Calculated properties

Calculations on Zr2N (105) in #141 with r²SCAN+rVV10 yield a surface energy of 2.49 J/m².
With r²SCAN+rVV10, we obtain for the (110) surface of Hg2CdZn2Be3Te8 in P-4 a surface energy of 0.41 J/m².
Calculations on VFe5CoPd (100) in #123 with r2SCAN meta-GGA yield a surface energy of 2.29 J/m².
With DFT (PBEsol), we obtain for Ba2Sc2O5 (001) in #123 a surface energy of 0.73 J/m².
Calculations on a (110) slab of Na3O(N3) in #127 with r²SCAN+rVV10 yield a surface energy of 0.39 J/m².
With r2SCAN meta-GGA, we obtain for ZnTiN2 (100) in #115 (remark: may be polar) a surface energy of 2.33 J/m².
Calculations on YAgS2 (101) in #62 with r2SCAN meta-GGA (remark: perhaps lowered by a distortion) yield a surface energy of 0.57 J/m².
With r2SCAN meta-GGA, we obtain for Sr3PbGa2Ta2O12 (2-1-13) in #148 a surface energy of 1.32 J/m².
With DFT (PBEsol), we obtain for Li4Ta3Mo4Re3N16 (211) in #38 (remark: may be polar) a surface energy of 2.21 J/m².
With r2SCAN meta-GGA, we obtain for Cr3Ru2CdGe (001) in #129 a surface energy of 0.90 J/m².
Calculations on the (001) surface of Tl2CuVSe4 in Fddd with r²SCAN+rVV10 yield a surface energy of 0.23 J/m².
Calculations on InTe3 (113) in #129 with r²SCAN+rVV10 yield a surface energy of 0.36 J/m².
With r2SCAN meta-GGA, we obtain for FeAl3 (110) in #136 (spin-restricted) (remark: may be polar) a surface energy of 2.03 J/m².
Calculations on Co18Ag20Ge3 (0001) in #147 with r2SCAN meta-GGA yield a surface energy of 0.76 J/m².
Calculations on CaBiZnVO6 (210) in #62 with r2SCAN meta-GGA yield a surface energy of 0.80 J/m².
With r²SCAN+rVV10, we obtain for CaSnSe2 (211) in #141 a surface energy of 0.52 J/m².
With r²SCAN+U, we obtain for CuMg6Ni11O18 (101) in #2 a surface energy of 1.53 J/m².
With r2SCAN meta-GGA, we obtain for the (210) surface of TaIrGe in Pnma a surface energy of 1.85 J/m².
Calculations on Na2ZnGeO4 (010) in #7 with r2SCAN meta-GGA yield a surface energy of 0.64 J/m².
Calculations on LiMg2InTe4 (001) in #121 with r²SCAN+rVV10 yield a surface energy of 0.59 J/m².
With r²SCAN+rVV10, we obtain for FrLuO2 (0001) in #166 a surface energy of 0.31 J/m².
With r2SCAN meta-GGA, we obtain for HfTiCu (21-30) in #194 a surface energy of 1.91 J/m².
With r2SCAN meta-GGA, we obtain for the (01-11) surface of CaAl2SiN4 in P3121 (remark: may be polar) a surface energy of 2.47 J/m².
Calculations on Cu11As (10-11) in #164 with r2SCAN meta-GGA yield a surface energy of 1.40 J/m².